* monoclinic BaNi3Ge2 [C2/m, no. 12]: r2SCAN principal component of the electric field gradient at the barium site -10.9 ×10²¹ V/m², EFG asymmetry parameter η at the Ba site 0.38, magnitude of e²qQ/h at the Ba site 62.0 MHz, highest NQR transition frequency for Ba 31.7 MHz
* monoclinic TaIr2 [C2/m, no. 12]: r2SCAN CIELAB lightness 79, CIE 1976 a* coordinate 0.00, b* value -1, C* (CIELAB color) 1
* Ba2CuO2F2 [I4/mmm]: r2SCAN bulk modulus 88 GPa
* orthorhombic calcium hafnate: HSE06 calculated bandgap energy 6.15 eV
* Pd3HgH [Pm-3m]: r2SCAN formation energy from the elements -0.20 eV atom⁻¹
* orthorhombic Ni8GeSi2 [Immm, no. 71]: r2SCAN calculated bandgap energy 0.00 eV
* monoclinic MgFeSi2O6 [C2/c, no. 15]: r2SCAN+U elastic constant C11 205 GPa, elastic constant C12 91.8 GPa, elastic constant C13 95.9 GPa, elastic constant C22 162 GPa, elastic constant C23 79.2 GPa, elastic constant C33 221 GPa
* orthorhombic K3(CO3)2 [Pnnm, no. 58]: r2SCAN (remark: metallic, and in good metals electrons carry most of the heat) bulk-to-shear modulus ratio 3.24, longitudinal wave velocity 4.23 km/s, transverse elastic wave velocity v_t 1.98 km/s, average elastic wave velocity v_m 2.23 km/s, θ_Debye 258 K, amorphous limit of the lattice thermal conductivity 0.69 W/m·K
* orthorhombic Sr2P [Cmce, no. 64]: r2SCAN+rVV10 principal component of the electric field gradient at the strontium site 1.18 ×10²¹ V/m², EFG asymmetry parameter η at the Sr site 0.05, magnitude of e²qQ/h at the Sr site 8.68 MHz, highest NQR transition frequency for Sr 1.45 MHz, principal component of the electric field gradient at the phosphorus site 2.07 ×10²¹ V/m², EFG asymmetry parameter η at the P site 0.06
* hexagonal Hf4InC2Se [P-6m2, no. 187]: r2SCAN 2p orbital population per C atom (occupied states) 3.3, DOS-weighted average of E − E_F over occupied C 2p states -3.83 eV, 4p orbital population per Se atom (occupied states) 4.5, DOS-weighted average of E − E_F over occupied Se 4p states -5.01 eV
* tetragonal La2MgCSb [P4/mmm, no. 123]: r2SCAN mean ε2 over 800–2500 nm (interband only, no Drude term) 10
* orthorhombic MgCuGa [Imma, no. 74]: r2SCAN bulk modulus 89 GPa
* tetragonal CaAu2Ga6 [P4/mmm, no. 123]: r2SCAN Bader partial charge averaged over Ca sites 1.47 e, Bader partial charge averaged over Au sites -1.04 e, Bader partial charge averaged over Ga sites 0.10 e
* ScPdAl3 [Pnma]: r2SCAN mean Bader atomic volume of scandium 13.0 Å3, mean Bader atomic volume of palladium 32.9 Å3, mean Bader atomic volume of aluminum 14.0 Å3
* hexagonal Sc2CoAl3 [P63/mmc, no. 194]: r2SCAN real permittivity ε′ at 633 nm -0.57, imaginary part of the dielectric constant at a wavelength of 633 nm 26
* monoclinic BaFeP2O7 [P21/c, no. 14]: r2SCAN+U 5p orbital population per Ba atom (occupied states) 5.9, centroid of the occupied Ba 5p PDOS (E_VBM = 0) -11.44 eV, 3d orbital population per Fe atom (occupied states) 6.2, centroid of the occupied Fe 3d PDOS (E_VBM = 0) -3.26 eV, 3p orbital population per P atom (occupied states) 1.1, centroid of the occupied P 3p PDOS (E_VBM = 0) -6.68 eV